Calculated properties

compound, case, method, remark, result
pristine Ru(0001), "tetrakis(tert-butoxo)hafnium adsorbed on a full inhibitor layer of acetic acid (bound by AcOH → C2H3O2* + ½ H2; 7.6 per nm²), less one molecule per cell,, 1.57 nm² cell, gas at 10 Pa", transition-state theory on optB88-vdW//r²SCAN+rVV10, not checked against measurements; with estimated vibrations, "log10 of the equilibrium fractional coverage by the intact molecule, ignoring reactions (250 °C) -8.2"
amorphous In-Ga-Zn oxide (In:Ga:Zn = 2:1:2), "O atom (bonded to 1 In and 3 Ga; 3.28 Å from the defect) at interstitial H (charge -1; as H on metal; nearest metals In at 1.8 Å, In at 2.0 Å, In at 3.0 Å, Ga at 3.0 Å and Zn at 3.2 Å)", r²SCAN, "not checked against measurements; a learned potential made the glass; usually not the lowest form at this charge; without the cell's charged background, about 0.2 eV higher per unit of positive charge; with the core hole its sign may differ", initial-state O 1s binding-energy shift (relative to its element's mean in the defect-free film) 0.33 eV; initial-state O 1s binding-energy shift (relative to the same atom without the defect) -0.06 eV